Simulation summary

| Crystal | Symmetry | Case | Theory | ¹¹⁹Sn Δδ_IS (max − min over sites) [mm/s] | ¹¹⁹Sn quadrupole splitting [mm/s] |
|---|---|---|---|---|---|
| Sn7MoMg8Sb15I | No. 1 | element: Sn | r2SCAN+rVV10 | 0.54 | 0.86 |